DFT results

r²SCAN+rVV10//rev-vdW-DF2 gives the reaction C2H5* → C2H4* + H* on Ru(10-11) (remark: the same calculation in rev-vdW-DF2 missed its lab check) a forward activation barrier from the adsorbed reactant of 0.21 eV.
RPBE//rev-vdW-DF2 predicts that CCCCC* → CCC* + C2* on Ir(211) has a forward activation barrier from the adsorbed reactant of 1.45 eV.
r²SCAN+rVV10//rev-vdW-DF2 predicts that H₂(ads) → 2 H(ads) on Rh(111) with 13.9 preadsorbed H atoms per nm² (1.01 nm² cell) (remark: the same calculation in rev-vdW-DF2 missed its lab check on clean surfaces' barriers; the saddle is mainly another motion than the bond's breaking; the slab's lower magnetic state isn't used) has a forward activation barrier from the adsorbed reactant of 0.00 eV, a reverse activation energy relative to the separately adsorbed products of 0.81 eV, a transition-state energy relative to the gas-phase reactant of -0.38 eV and a change in transition-state energy from the clean surface, with both energies relative to the gas of 0.26 eV.
optB88-vdW//rev-vdW-DF2 gives loss of one H atom from adsorbed CH₂CHCCH to the surface, forming CH₂CHCC* and H*, on Al-terminated Al₃Ta(110) (remark: the same calculation in rev-vdW-DF2 missed its lab check) a forward activation barrier from the adsorbed reactant of 1.24 eV and a transition-state energy relative to the gas-phase reactant of -0.87 eV.
rev-vdW-DF2 gives the reaction MoCp(CO)2(NO)* → MoCp(CO)2* + NO* on Mo(110) precovered with 4.6 H per nm² (1.75 nm² cell) (remark: this method missed its lab check on clean surfaces' barriers; only an estimate, as no saddle converged) a forward activation barrier from the adsorbed reactant of 0.68 eV, a transition-state energy relative to the gas-phase reactant of -5.41 eV and a change in transition-state energy from the clean surface, with both energies relative to the gas of 0.22 eV.
optB88-vdW//rev-vdW-DF2 predicts that the reaction Ti(N(CH3)2)Cl* → Ti(N(CH3)2)* + Cl* on Al-terminated γ-TiAl(110) (remark: the same calculation in rev-vdW-DF2 missed its lab check; the top lies below the separated reactants or products) has a forward activation barrier from the adsorbed reactant of 0.98 eV.
r²SCAN+rVV10//rev-vdW-DF2 predicts that SiClF_ads → SiF_ads + Cl_ads on silicon-terminated TiSi₂(111) with the C54 structure (remark: the same calculation in rev-vdW-DF2 missed its lab check; the saddle has no imaginary mode on a rigid slab; the surface itself rearranges) has a forward activation barrier from the adsorbed reactant of 0.61 eV.
r²SCAN+rVV10//rev-vdW-DF2 predicts that cyclo[C(CHCH₃)CHCHCHCH]* → CH₃CHC(CH)CHCHCH* on the Si-terminated (111) slab of CoSi₂ (remark: the same calculation in rev-vdW-DF2 missed its lab check) has a forward activation barrier from the adsorbed reactant of 0.85 eV and a transition-state energy relative to the gas-phase reactant of -1.21 eV.
RPBE//rev-vdW-DF2 gives the splitting of surface-bound Mo(NH₃)Br₂ into surface-bound Mo(NH₂)Br₂ and one hydrogen adatom on the (001) face of beta-Mo₂N terminated by molybdenum and nitrogen (remark: the barrier may be too low, as DFT didn't follow the whole path) a forward activation barrier from the adsorbed reactant of 1.15 eV.
RPBE//rev-vdW-DF2 predicts that the dissociation of adsorbed Co(CH₂CHCH) into adsorbed Co and adsorbed CH₂CHCH on the mixed Al/Co-terminated CoAl(110) surface (remark: the program warned about an electronic state) has a forward activation barrier from the adsorbed reactant of 0.33 eV.
r²SCAN+rVV10//rev-vdW-DF2 gives the dissociation of Ta(NH₃)F₅* into Ta(NH₃)F₄* and F* on N-terminated ε-TaN(10-11) (remark: the same calculation in rev-vdW-DF2 missed its lab check) a forward activation barrier from the adsorbed reactant of 0.33 eV.
r²SCAN+rVV10//rev-vdW-DF2 gives the reaction Al(C2H5)Br* → Al(C2H5)* + Br* on Al-terminated Al3Ti(110) (remark: the same calculation in rev-vdW-DF2 missed its lab check; the top lies below the separated reactants or products) a forward activation barrier from the adsorbed reactant of 0.17 eV.
RPBE//rev-vdW-DF2 predicts that Si₃H₈* decomposition to SiH₃SiH₂* + SiH₃* on an Si-terminated PtSi(011) slab with axes labelled so that b < a < c (remark: the reactant is unbound in this method, so this means little) has a forward activation barrier from the adsorbed reactant of 0.85 eV.
optB88-vdW//rev-vdW-DF2 predicts that the reaction cyclo[C(C)CHCHCHCH]* → CHCHCHC(C)CH* on Ni-terminated δ-Ni2Si(100) (axes b < a < c) (remark: the same calculation in rev-vdW-DF2 missed its lab check) has a forward activation barrier from the adsorbed reactant of 1.62 eV.
optB88-vdW//rev-vdW-DF2 gives SiHF₂* dissociation to SiHF* and F* on NiSi(010) with mixed Ni/Si termination (indexed with b < a < c) (remark: the same calculation in rev-vdW-DF2 missed its lab check) a forward activation barrier from the adsorbed reactant of 0.24 eV.
rev-vdW-DF2 predicts that the reaction Al(N(CH3)2)2(Me-amd)* → Al(N(CH3)2)(Me-amd)* + N(CH3)2* on Al/Sc-terminated Al3Sc(111) (Me-amd: N,N'-dimethylacetamidinate) (remark: this method missed its lab check; the barrier may be too low, as DFT didn't follow the whole path) has a forward activation barrier from the adsorbed reactant of 0.36 eV and a transition-state energy relative to the gas-phase reactant of -1.47 eV.
RPBE//rev-vdW-DF2 gives the reaction Ta(CH3C(CH2)(CH3)N)(N(CH3)2)3* → Ta(N(CH3)2)3* + CH3C(CH2)(CH3)N* on Si-terminated TaSi2(10-12) (remark: the barrier may be far too high, as the path may not begin at the reactant's lowest pose) a forward activation barrier from the adsorbed reactant of 2.77 eV.
rev-vdW-DF2 gives the reaction cyclo[CH(SiCl)CHCHCHCH]* → cyclo[CH(Si)CHCHCHCH]* + Cl* on Si-terminated ZrSi2(021) (axes c < a < b) (remark: this method missed its lab check) a forward activation barrier from the adsorbed reactant of 0.39 eV.
r²SCAN+rVV10//rev-vdW-DF2 gives the reaction CF3C(O)2CHC(O)O* → CF3C(O)2CHCO* + O* on Cu(111) (remark: the same calculation in rev-vdW-DF2 missed its lab check) a forward activation barrier from the adsorbed reactant of 0.91 eV.
optB88-vdW//rev-vdW-DF2 gives the reaction BN* → B* + N* on Si-terminated tetragonal MoSi2(112) (remark: the same calculation in rev-vdW-DF2 missed its lab check; the surface itself rearranges) a forward activation barrier from the adsorbed reactant of 1.31 eV.
rev-vdW-DF2 gives the reaction Al(N(CH3)2)(Me-amd)* → Al(N(CH3)2)* + Me-amd* on Al-terminated θ-CuAl2(001) (Me-amd: N,N'-dimethylacetamidinate) (remark: this method missed its lab check) a forward activation barrier from the adsorbed reactant of 0.67 eV.
r²SCAN+rVV10//rev-vdW-DF2 predicts that the surface reaction SiCl₂I* → SiClI* + Cl* on the Si-terminated MnP-type RhSi(011) surface (axes b < a < c) (remark: the same calculation in rev-vdW-DF2 missed its lab check; the saddle has no imaginary mode on a rigid slab) has a forward activation barrier from the adsorbed reactant of 0.06 eV.
rev-vdW-DF2 gives SiF₃N(CH₃)₂* → SiF₂N(CH₃)₂* + F* on the Si-terminated tetragonal WSi₂(112) surface (remark: this method missed its lab check; the saddle has no imaginary mode on a rigid slab) a forward activation barrier from the adsorbed reactant of 0.49 eV and a transition-state energy relative to the gas-phase reactant of -0.35 eV.
r²SCAN+rVV10//rev-vdW-DF2 predicts that PF* dissociation to F* and P* on the Co/Si-terminated CoSi(100) surface (remark: the same calculation in rev-vdW-DF2 missed its lab check; the slab's lower magnetic state isn't used) has a forward activation barrier from the adsorbed reactant of 0.23 eV.
RPBE//rev-vdW-DF2 gives CH₃CH(a) → CH₃(a) + CH(a), TiN(100), N/Ti termination a forward activation barrier from the adsorbed reactant of 1.34 eV.
rev-vdW-DF2 gives SiH₃CH₃(ads) → CH₃(ads) + SiH₃(ads) on NbSi₂(10-12) with Si termination (remark: this method missed its lab check) a forward activation barrier from the adsorbed reactant of 1.22 eV and a transition-state energy relative to the gas-phase reactant of 0.37 eV.
rev-vdW-DF2 gives the elementary step Rh(CH₃C(CH₂)CH₃)F₅* → RhF₅* + CH₃C(CH₂)CH₃* over Al–Rh-terminated RhAl(110) (remark: this method missed its lab check; only an estimate, as no saddle converged) a forward activation barrier from the adsorbed reactant of 0.37 eV.
RPBE//rev-vdW-DF2 gives the elementary step SiClN(C(CH₃)(NCH(CH₃)₂))(CH(CH₃)₂)* → SiN(C(CH₃)(NCH(CH₃)₂))(CH(CH₃)₂)* + Cl* over NiSi₂(111) with Si termination a forward activation barrier from the adsorbed reactant of 0.53 eV.
RPBE//rev-vdW-DF2 predicts that SiCH₃(ads) → CH₃(ads) + Si(ads) on the Ni(111) surface has a forward activation barrier from the adsorbed reactant of 1.63 eV.